r2SCAN on r2SCAN+rVV10 geometries gives a surface Ir atom (bonded to H and 9 Ir, and to C of the adsorbate; 0.3 Å above the adsorbate-free surface's top heavy atom) beside the adsorbed product of the step C5H5* → C5H4* + H* (earlier: Cp is adsorbed alone) on pristine Ir(111) (surface coverage 0.98 nm⁻²) (remark: the product may have lower forms) a Bader charge of Ir (ground state) of 0.12 e and a Bader charge of Ir (with the core hole, counting its charge) of -0.04 e.